Calculated properties

| compound | space group | case | theory | remark | result |
|---|---|---|---|---|---|
| free-standing HfO₂ slab (parent phase: monoclinic P21/c, orientation: (-111), cation layers: 5) | - | with 6 H2O taken up on each face per 44 Å² cell | PBEsol on r2SCAN+rVV10 geometries | the same calculation in r2SCAN+rVV10 missed its lab check | surface energy (mean of both faces, relative to the crystal and free H2O at 0 K) -1.08 J/m2; energy change from the bare film (per H2O taken up, negative if favorable) -1.023 eV |
| free-standing ZrO₂ slab (parent phase: monoclinic P21/c, orientation: (-101), cation layers: 8) | - | with 4 H2O taken up on each face per 35 Å² cell | r2SCAN+rVV10 | this method missed its lab check | surface energy (mean of both faces, relative to the crystal and free H2O at 0 K) -0.60 J/m2; energy change from the bare film (per H2O taken up, negative if favorable) -1.242 eV |
| a free-standing (-101) film of 5 cation layers cut from monoclinic (P21/c) Hf0.5Zr0.5O2 | - | Hf and Zr in alternate planes, bare | LDA on r2SCAN+rVV10 geometries | not checked against measurements | surface energy (mean of both faces) 1.65 J/m2; energy relative to the bulk monoclinic (P21/c) phase 720.3 meV per cation; magnitude of the difference between its faces' vacuum levels 0.03 eV |
| isolated ZnO(0001) slab of 4 cation planes built from the P6_3mc wurtzite phase | - | 2×2 cell, with 1 × (O²⁻ added on the positive face and O²⁻ taken off on the negative face) per 36 Å² cell | r2SCAN+rVV10 | not checked against measurements | surface energy (mean of both faces) 1.77 J/m2; energy relative to the bulk wurtzite (P63mc) phase 500.3 meV per cation; vacuum level at the polarization's positive face minus that at its negative face -0.04 eV |
| vanadium disilicide (VSi₂) | P6₂22 | (10-10)-oriented surface, outer planes as cut: V/Si2/Si/V2 at depths of 0.0/0.6/1.3/2.0 Å | RPBE//rev-vdW-DF2 | not checked against measurements | surface energy (at mid-range chemical potentials) 2.32 J/m2 |
| freestanding rutile-type TiO₂ (P42/mnm) nanosheet with (001) faces and a thickness of 16 cation layers | - | bare | r2SCAN+rVV10 | not checked against measurements | surface energy (mean of both faces) 1.71 J/m2; magnitude of the difference between its faces' vacuum levels 0.01 eV |